DFT results

## TlPS2TeSe (P1)
PBEsol+D3(BJ) results
theoretical electronic band gap: 0.76 eV

## HgInPTe (R3m), on the lattice of HgInPSe
HSE06 results
theoretical electronic band gap: 0.55 eV

## CsY2TlSe4 (P-6m2), uniaxial strain ∥ [0001]: +1%
HSE06 results
theoretical electronic band gap: 2.38 eV

## AgCuIn2S4 (I-4)
HSE06 results
theoretical electronic band gap: 1.32 eV

## Cd3PbS3Te (P3m1)
HSE06 results
theoretical electronic band gap: 1.26 eV

## TaVGe2Si2 (C2/m)
HSE06 results
theoretical electronic band gap: 0.00 eV

## ZrTiHf2O8 (Immm)
evGW0@r²SCAN results
theoretical electronic band gap: 4.76 eV

## Ni2GeSi (Pmc21)
HSE12+SOC results
theoretical electronic band gap: 0.00 eV